Computed values

Compound; Case; Functional; Remark; E_elec(products) − E_elec(reactants) [eV]; Reaction free energy at 200 °C with each gas at 1 bar [eV]; Reaction free energy at 300 °C with each gas at 1 bar [eV]; Reaction free energy at 400 °C with each gas at 1 bar [eV]
reaction Ir(hfac)(CO)2(g) + 5/2 N2H4(g) → Ir(s) + 2 CO2(g) + 5 HCN(g) + 6 HF(g); hfac: hexafluoroacetylacetonate; r2SCAN+rVV10//rev-vdW-DF2; this method missed its lab check, putting depositions too far uphill; 1.93; -5.75; -7.18; -8.61
reaction Pt(CH3)3Cp(g) + (CH3)3CNH2(g) → Pt(s) + CH3C(CH2)NH2(g) + 9/2 C2H4(g); -; rev-vdW-DF2; this method missed its lab check, putting depositions too far uphill; 1.90; -0.94; -1.48; -2.01